DFT results

GGA-PBE gives Ge replacing Ga (Ge_{Ga}) in ordered Al0.75Ga0.25P (space group P-43m) (1 out of 4) an a-axis lattice constant of 5.509 Å, a mean distance between the dopant and its 4 nearest neighbours of 2.420 Å and a relative change in volume per atom of 0.131 %.
GGA-PBE predicts that VCoSi (space group F-43m) (remark: without LO-TO splitting) has a highest optical phonon frequency at Γ of 358 1/cm.
LDA gives a (110)-oriented surface of NaLiSe (space group F-43m) (d_slab = 9.2 Å) (remark: doubtful: the cells may differ in a second way, such as a distortion that only some of them made, so their differences needn't come from the stated change) an ionization energy of 4.44 eV.
RPBE gives a (110)-oriented surface of antifluorite dilithium selenide (space group Fm-3m) (d_slab = 12.8 Å) an E_vac − E_CBM of 1.54 eV.
GGA-PBE predicts that S replacing P (S_{P}) in ordered NaReAs0.5P0.5 (space group P4mm) (+3% biaxial strain in the (001) plane, 1/4 doping) has an a-axis lattice constant of 4.085 Å, a cell length c of 7.017 Å, a mean distance between the dopant and its 4 nearest neighbours of 2.420 Å and a relative change in volume per atom of -0.209 %.
optB88-vdW gives SrPtAs (space group P63/mmc) (remark: doubtful) a N(E) within ~0.4 eV of E_F of 0.503 states/eV per atom.
PBE+D3(BJ) predicts that Sn3S2Se4 (space group Cm) has a formation energy from the elements of -0.43 eV atom⁻¹.
GGA-PBE predicts that a (11-20)-oriented surface of ordered In0.5Ga0.5P0.5As0.5 (space group P3m1) (d_slab = 6.2 Å) has a surface energy per unit area of 0.52 J/m2.
WC predicts that Cl substituting for O in MgZnO2 (space group R-3m) (under +2.4% of biaxial strain in the (0001) plane ({111} on the underlying cubic axes), 1 in 14) has a ΔE_sub of 4.78 eV.
GGA-PBEsol gives a slab model of the (110) surface of AgCuNiSn (roughly 9 Å in thickness, outermost Sn sites occupied by Sb) a N(E) within ~0.2 eV of E_F of 0.432 states/eV per atom.
GGA-PBEsol gives PtIrPd2Ge2Si2 (space group Pm) a V/N of 15.2 Å³/atom.
Experiment gives Pd (fcc, Fm-3m) a mean surface energy of 2.1 J/m². r²SCAN gives a (001)-oriented surface of palladium (Pd) (space group Fd-3m) (d_slab = 8.4 Å) a surface energy per unit area of 1.63 J/m2.